Simulation summary

the reaction Mo(CH2CHCH2)Cp(CO)2* → Mo(CH2CHCH2)Cp(CO)* + CO* on Mo(110) precovered with 11.4 H per nm², 1.75 nm² cell | harmonic transition-state theory on rev-vdW-DF2 (remark: this method missed its lab check on clean surfaces' barriers; an adsorbed state may be short-lived; the barrier may be far too high, as the top wasn't joined to the reactant; no saddle, as the path falls straight to the products; may be too fast, as any rise to the separated fragments isn't counted) | log10 of the forward rate constant in s⁻¹ (200 °C) 7.4 | log10 of the forward rate constant in s⁻¹ (300 °C) 8.5 | log10 of the forward rate constant in s⁻¹ (400 °C) 9.3
N₂O* → N₂* + O* step on an Rh(111) slab with 2.5 Me-amd per nm² already adsorbed, 1.57 nm² cell, Me-amd: N,N'-dimethylacetamidinate | harmonic transition-state theory on RPBE//rev-vdW-DF2 (remark: the reactant is unbound in this method, so this means little) | log10 of the forward rate constant in s⁻¹ (200 °C) 12.0 | log10 of the forward rate constant in s⁻¹ (300 °C) 12.1 | log10 of the forward rate constant in s⁻¹ (400 °C) 12.2
surface step Ir(CH₂CHCH₂)(CO)₃* + O* → Ir(CH₂CHCH₂)(CO)₂* + CO₂* on the (211) face of iridium | harmonic transition-state theory on rev-vdW-DF2 (remark: this method missed its lab check on barriers) | log10 of the forward rate constant in s⁻¹ (200 °C, per site at unit coverages) 4.5 | log10 of the forward rate constant in s⁻¹ (300 °C, per site at unit coverages) 5.8 | log10 of the forward rate constant in s⁻¹ (400 °C, per site at unit coverages) 6.8 | log10 of the backward rate constant in s⁻¹ (300 °C, per site at unit coverages) -5.1
dissociation of adsorbed O₃ into O₂* and O* on Ru(10-15) bearing 1.2 2,4-dimethylpentadienyl per nm², 1.69 nm² cell, dmpd: 2,4-dimethylpentadienyl | harmonic transition-state theory on RPBE//rev-vdW-DF2 (remark: an adsorbed state may be short-lived; it may split as it lands; no saddle was found on the path) | log10 of the forward rate constant in s⁻¹ (200 °C) 13.0 | log10 of the forward rate constant in s⁻¹ (300 °C) 13.1 | log10 of the forward rate constant in s⁻¹ (400 °C) 13.1 | log10 of the backward rate constant in s⁻¹ (300 °C, per site at unit coverages) -15.1